Simulation summary

Crystal	Space group	System	Method	Remark	Result
Cd3ZnTe4	Amm2	+3% strain along the [100] axis, no transverse cell relaxation	r²SCAN	-	lowest optical phonon frequency at Γ (imaginary shown as negative) 31.68 cm^-1
Ga5P2As2Sb	I-4m2	-	HSE	-	calculated bandgap 1.31 eV
Pb3HgSnS5	R3m	-	HSE	-	calculated bandgap 0.75 eV
AlB3N4	P-4m2	at 12 gigapascals	r²SCAN	-	volumetric strain -3.370 %
Au2PtZn4	R-3m	-	GGA-PBEsol	-	calculated bandgap 0.00 eV
PoGa2S4	I4/m	-	r²SCAN	-	average ε_∞ 6.593; directionally averaged long-wavelength refractive index 2.568; birefringence (n_e − n_o) -0.357
Ti2SiGeO8	I-4m2	constrained to the Sn2SiGeO8 lattice	HSE	-	calculated bandgap 3.83 eV
HfZrCN	I41md	-	optB88-vdW	-	atomic volume 12.4 Å^3/atom
Sn3Se4Te2	P-3m1	ε_[11-20] = -1.6%, uniaxial	HSE06+D3(BJ)	-	calculated bandgap 0.00 eV
tetragonal strontium carbide	I4/mmm	biaxial ε_∥ = -4.5%, (001) plane	HLE17	-	calculated minimum vertical band gap 3.215 eV
RaPbTeO6	P312	-	LDA	doubtful: it includes the strain energy of another functional's geometry	formation energy per atom -1.83 eV per atom
ZrTiGe2O8	Immm	-	HSE	doubtful: it includes the strain energy of another functional's geometry	mixing energy relative to TiGeO4 and ZrGeO4 in the Cmmm structure 7.813 meV per atom